According to DFT-r2SCAN, a (1 1 0) slab of sodium copper carbide (NaCuC2) (No. 123) (10.5 Å thick film) has a surface energy of 0.22 J/m².

According to DFT-HSE06, a (1 0 0) slab of V-Rh-Ga compound V2RhGa (No. 139) (6.2 Å thick film) (remark: doubtful: it includes the strain energy of another functional's geometry) has a surface energy of 2.51 J/m².

At the DFT-HSE06 level, a (1 0 1) slab of rubidium mercury tin iodide (Rb2Hg2SnI4) (No. 139) (12.5 Å thick film) shows a surface energy of 0.07 J/m².

According to MACE-MPA-0 (machine-learned potential), the (11-20) surface of RuCo3 (P-6m2) (7.7 Å film) has a surface energy of 2.55 J/m².

At the DFT (LDA) level, CaY2Au2CuIn3(1 1 0) surface (No. 38) (5.4 Å thick film) (remark: doubtful: it includes the strain energy of another functional's geometry) shows a surface energy of 1.45 J/m².

At the DFT-PBEsol level, the (110) surface of Ti3PdNi2 (P4/mmm) (7.9 Å film) shows a surface energy of 1.98 J/m².

According to MACE-MPA-0 (machine-learned potential), a (1 0 0) slab of Ti-V-Mn compound TiV6Mn2 (No. 12) (4.4 Å thick film) has a surface energy of 2.84 J/m².

According to DFT (LDA), anatase titanium dioxide(1 1 0) surface (4.0 Å thick film) has a surface energy of 1.88 J/m². Experiment gives TiO2 (anatase, I41/amd) a mean surface energy of 0.74 J/m² (anhydrous surface).